SnGeO<sub>4</sub> (P-42<sub>1</sub>m)
functional: HSE06@PBE
calculated direct gap E<sub>g</sub>,dir: 2.382 eV

YScAlN<sub>3</sub> (P3m1)
functional: DFT-PBEsol
remark: doubtful: the gap is so narrow that the bands may be inverted
conduction-band effective mass: 0.27 m_e